Computed values

formula	symmetry	case	functional	remark	calculated band gap [eV]	experiment
CaTeO3	P21/c	-	HSE06	-	4.8	-
InSc<sub>2</sub>S	R-3m	-1.5% uniaxial strain along [1-100]	HSE06	-	0.0	-
MoRuCo	P63/mmc	-	PBEsol	-	0.0	-
Cu<sub>6</sub>Si	R-3m	-	HSEsol	-	0.0	-
GaRh<sub>6</sub>Mo	P4/mmm	+2.4% uniaxial strain along [100]	LDA	-	0.0	-
CrCo<sub>2</sub>S<sub>4</sub>	I-42m	-	r²SCAN+rVV10	doubtful	0.0	-
C<sub>5</sub>H<sub>3</sub>At<sub>2</sub>N	Fmm2	on the lattice of C5H3I2N	DD-PBE0	-	4.0	-
Ga<sub>2</sub>La	P6/mmm	+1% uniaxial strain along [1-100]	SG4	-	0.0	unstrained Ga2La (P6/mmm): band gap 0 eV (a metal, no gap)
ordered CaAl<sub>0.5</sub>Ga<sub>0.5</sub>N	P4mm	on the lattice of Ca2InGaN2	HSE06	-	0.0	-
Co2Pd	P-3m1	-	PBEsol	-	0.0	-
Ti4Fe2IrRh	P4/mmm	-	PBEsol	-	0.0	-
ZrCo<sub>2</sub>Si<sub>2</sub>	I4/mmm	+1.5% biaxial strain in the (100) plane	HSE06	-	0.0	-
ordered Hf<sub>0.25</sub>Zr<sub>0.5</sub>Ti<sub>0.25</sub>O<sub>2</sub>	C222	-	DSH	-	5.8	-
Zr<sub>3</sub>VSe<sub>5</sub>Te<sub>3</sub>	P3m1	on the lattice of VPt3Se5Te3	PBEsol+DMFT	-	0.0	-
LiBGeO4	I-4	+0.5% biaxial strain in the (110) plane	GW (G0W0 from PBE)	-	7.5	-
CoSr<sub>2</sub>Ge	R3m	-	PBEsol	-	0.0	-
Sr<sub>2</sub>BaS<sub>3</sub>	Immm	-	HSE06	-	3.3	-
In6AlSb7	R3m	-2% uniaxial strain along [0001]	PBEsol+D3	doubtful: the gap is so narrow that the bands may be crossed or inverted	0.0	-
Co<sub>8</sub>Ru<sub>4</sub>W<sub>2</sub>MoNb	I4mm	at 7.5 GPa	AM05	-	0.0	-
Pt7Pd	Fm-3m	-	GW (G0W0 from PBEsol)	-	0.0	-
SnTeS<sub>4</sub>	P-1	P-1 order with 50% unlike pairs	GW (G0W0 from r²SCAN)	-	1.8	-
HfRb<sub>4</sub>S<sub>4</sub>	I-42m	at 1 GPa	HSE06	-	3.4	-
ordered AmOBr<sub>0.5</sub>Cl<sub>0.5</sub>	P4mm	-	mBEEF	doubtful	0.0	-
ordered Ga<sub>2</sub>SiTe<sub>0.5</sub>Se<sub>0.5</sub>	I-4	-	r²SCAN	-	0.9	-